DFT results

formula & symmetry & system & method & lowest optical-branch frequency at the BZ center (negative for an imaginary mode) [cm⁻¹] \\
\hline
monoclinic Pt$_{5}$Ta & No. 12 & (001) plane strained biaxially by +1.5% & EAM (force field) & 66.12 \\
trigonal Au$_{2}$Ca$_{2}$PSb & No. 156 & - & SevenNet-l3i5 (machine-learned potential) & 45.12 \\
orthorhombic Ag$_{4}$CaP$_{2}$ & No. 65 & under biaxial strain of +1.6% in the (001) plane, other dimensions fixed & PET-MAD-S 1.6 (machine-learned potential) & 60.03 \\
tetragonal AgY$_{2}$Cd & No. 123 & - & DFT (r2SCAN) & 77.82 \\
orthorhombic AlGaInSc & No. 47 & - & PET-MAD-S 1.6 (machine-learned potential) & 105.3 \\
tetragonal Pt$_{8}$Co & No. 139 & - & DFT (r2SCAN) & 92.96 \\
delafossite ScCuO$_{2}$ & No. 166 & - & PET-OMat-S (machine-learned potential) & -197.6 \\
trigonal W$_{4}$S$_{3}$Se$_{5}$ & No. 156 & (0001) plane strained biaxially by -1.2% & r2SCAN+D3(BJ) & 16.39 \\